According to DFT-PBE, the D023 ZrAl3(100) surface (space group I4/mmm) (8.0 Å film) has a mean distance to the closest neighbouring atom of 2.836 Å, an extent of the slab's atomic coordinates along the surface normal of 6.330 Å and a shortest interatomic distance of 2.798 Å.

According to DFT-PBE, Sn substituting for Sb in CuPt-ordered Ga2AsSb (space group R3m) (14.3% Sn) has a DOS near EF (about ±0.4 eV) of 0.141 states/eV per atom.

At the WC level, the α-PbO2-type GeO2(010) surface (8.1 Å film) shows a conduction band minimum below the vacuum level of 6.5 eV.

According to PW91, the orthorhombic PtSi(100) surface (14.0 Å film) has a DOS near EF (about ±0.2 eV) of 0.297 states/eV per atom.